Simulation summary

- Ir₈Cu [I4/mmm]: PET-OMat-S (machine-learned potential) lowest optical phonon frequency at Γ (imaginary shown as negative) 101.1 cm^-1
- Cs₂PtTe₂ [Immm]: MACE-MPA-0 (machine-learned potential) lowest optical phonon frequency at Γ (imaginary shown as negative) 29.57 cm^-1
- V₁₁Ni [Immm]: PET-OMat-S (machine-learned potential) lowest optical phonon frequency at Γ (imaginary shown as negative) 142.5 cm^-1
- IrBi₂ [C2/m]: r2SCAN lowest optical phonon frequency at Γ (imaginary shown as negative) 51.78 cm^-1
- SrZnSi₂O₆ [R3̄]: r2SCAN+D3(BJ)-ATM lowest optical phonon frequency at Γ (imaginary shown as negative) 97.45 cm^-1, one-third of the trace of the high-frequency dielectric tensor 2.901, directionally averaged long-wavelength refractive index 1.703, extraordinary minus ordinary refractive index -0.046
- ScPb₂TaO₆ [I4/m]: PBEsol lowest optical phonon frequency at Γ (imaginary shown as negative) -75.76 cm^-1, one-third of the trace of the high-frequency dielectric tensor 6.822, directionally averaged long-wavelength refractive index 2.612, extraordinary minus ordinary refractive index 0.028; vs experiment: ScPb2TaO6 (perovskite): refractive index = 2.471 (single crystal, at 633 nm, prism critical angle)
- Zr₅FeZn₄ [P4/mmm]: r2SCAN lowest optical phonon frequency at Γ (imaginary shown as negative) 47.83 cm^-1
- Ca₂MgS₃ [P3̄m1]: MACE-MPA-0 (machine-learned potential) lowest optical phonon frequency at Γ (imaginary shown as negative) 119.2 cm^-1
- ZrCo5 [Cmmm]: EAM (force field) lowest optical phonon frequency at Γ (imaginary shown as negative) 129.8 cm^-1
- Tl2AlF6 [C2/m]: SevenNet-0 (machine-learned potential) (remark: doubtful: it relaxed to a cell whose proportions differ from the given one's by over 8%) lowest optical phonon frequency at Γ (imaginary shown as negative) 37.39 cm^-1
- VRhTe [F-43m]: SevenNet-l3i5 (machine-learned potential) lowest optical phonon frequency at Γ (imaginary shown as negative) 142.4 cm^-1
- MgZnSe₂ [P6̄m2]: LDA lowest optical phonon frequency at Γ (imaginary shown as negative) -78.44 cm^-1
- BaGa₂B₂O₇ [R32]: PBEsol lowest optical phonon frequency at Γ (imaginary shown as negative) -64.88 cm^-1
- C2H3N [P21/c], at 3 GPa: rVV10 lowest optical phonon frequency at Γ (imaginary shown as negative) 94.02 cm^-1
- Ga5Al2As3Sb4 [R3m]: SevenNet-0 (machine-learned potential) lowest optical phonon frequency at Γ (imaginary shown as negative) 24.36 cm^-1
- Na₃VTe₄ [R3m]: r2SCAN lowest optical phonon frequency at Γ (imaginary shown as negative) 56.89 cm^-1
- GdPd₂In₃ [P6/mmm]: PBEsol lowest optical phonon frequency at Γ (imaginary shown as negative) -40.21 cm^-1
- Rb₂NaBi [P6₃/mmc]: BEEF-vdW (remark: doubtful: the result may have an error that comes from the set-up or the analysis) lowest optical phonon frequency at Γ (imaginary shown as negative) -32.77 cm^-1
- La2CoCuGe2 [P-6m2]: PET-OMat-S (machine-learned potential) lowest optical phonon frequency at Γ (imaginary shown as negative) 71.42 cm^-1
- Ir3Ni2Cu [P3m1]: PET-OMat-S (machine-learned potential) lowest optical phonon frequency at Γ (imaginary shown as negative) 47.16 cm^-1
- NpAl3 [Pm-3m], +3% uniaxial strain along [110]: HSE06 (remark: not the ground state; doubtful) lowest optical phonon frequency at Γ (imaginary shown as negative) 155.0 cm^-1
- Lu₂SnSe [R3̄m]: PET-OMat-S (machine-learned potential) lowest optical phonon frequency at Γ (imaginary shown as negative) 80.09 cm^-1
- Hf₄FeZn [P4/mmm]: MACE-MPA-0 (machine-learned potential) lowest optical phonon frequency at Γ (imaginary shown as negative) 50.62 cm^-1
- BaIrRhP₂ [I4̄m2]: PET-OMat-S (machine-learned potential) lowest optical phonon frequency at Γ (imaginary shown as negative) 72.06 cm^-1